First-principles data

low-density amorphous InGaZnO4 (4.75 g/cm³) with one O atom replaced by N, at an O site originally bonded to Ga at 1.84 Å, In at 2.04 Å, In at 2.11 Å by HSE06 (relaxed in HSE06) (remark: a learned potential made the glass; not checked against measurements, and a related check on crystals missed; one site in one model) -> (0/−) level's depth below the conduction band minimum 0.73 eV, (0/−) level relative to the valence band maximum 1.83 eV
O_i defect in amorphous In-Ga-Zn oxide, cation ratio In:Ga:Zn = 1:3:2, at a site where it rests at charge 0 as a peroxide ion, with O bonded to Zn at 1.98 Å, Zn at 2.07 Å, and O bonded to Ga at 1.85 Å, Ga at 2.13 Å by HISS (remark: a learned potential made the glass; not checked against measurements, and a related check on crystals missed; one site in one model; includes a lasting rearrangement of the glass) -> (0/2−) level's depth below the conduction band minimum 1.57 eV, (0/2−) level relative to the valence band maximum 2.30 eV
interstitial O in amorphous In2O3, at a site where it rests at charge 0 as a peroxide ion, with O bonded to In at 2.20 Å, In at 2.49 Å, In at 2.58 Å, In at 2.65 Å, and O bonded to In at 2.21 Å, In at 2.27 Å, In at 2.31 Å by DFT (r2SCAN) (remark: a learned potential made the glass; not checked against measurements, and a related check on crystals missed; a single hole may be bound too weakly; one site in one model) -> (0/−) level's depth below the conduction band minimum -0.39 eV, (−/2−) level's depth below the conduction band minimum 0.30 eV, (0/−) level relative to the valence band maximum 1.34 eV, (−/2−) level relative to the valence band maximum 0.65 eV